Simulation summary

compound; space group; case; method; result
intermetallic ThCu2Sn2; I4/mmm, tetragonal; (103) face; r2SCAN+rVV10; work function Φ 3.9 eV
intermetallic BaBi3; Pm-3m, cubic; (221) face; r2SCAN+rVV10; surface energy per unit area 0.5 J m⁻²
intermetallic PtBe; Pm-3m, cubic; -; PBE; "volumetric mass density 14.70 g cm⁻³; crystal binding energy relative to isolated atoms 5.37 eV atom⁻¹; D(EF) 0.45 per eV per atom"
intermetallic Li2Ca3Rh7; R-3m, rhombohedral; (01-18) face; r²SCAN; surface energy per unit area 1.3 J m⁻²